| crystal | symmetry | system | theory | remark | result |
|---|---|---|---|---|---|
| Ag | Fm-3m, #225 | (111) cleavage through a layer of substitutional Cu on Ag sites, Cu coverage 3.42 atoms nm⁻² or 1 per 4 primitive 1×1 cells, no net cell charge, cleavage through a 2.37 Å interlayer gap | DFT (r2SCAN) | - | normal traction T_n at rigid opening δ = 0.25 Å 10.7 GPa; normal traction T_n at rigid opening δ = 0.45 Å 13.0 GPa; normal traction T_n at rigid opening δ = 0.51 Å 13.1 GPa; normal traction T_n at rigid opening δ = 0.65 Å 12.7 GPa; normal traction T_n at rigid opening δ = 0.9 Å 11.0 GPa; normal traction T_n at rigid opening δ = 1.4 Å 6.98 GPa |
| bare Cu(111) slab | - | reaction C4H10O3P* + H2O → BuPO3H2 + OH* at a full inhibitor layer of butylphosphonic acid (bound by BuPO3H2 → PC4H10O3* + ½ H2; 5.4 per nm²), 1.48 nm² slab cell, gas phase at 10 Pa | transition-state theory on rev-vdW-DF2//r2SCAN+rVV10 | r2SCAN+rVV10 missed its lab check on layers' densities and losses; includes a rearrangement of the surface; other bonds change too | k_B T² d ln k/dT for the reaction from the adsorbed state at 250 °C 0.60 eV; log10(k/s⁻¹) from the adsorbed state at 250 °C 7.8 |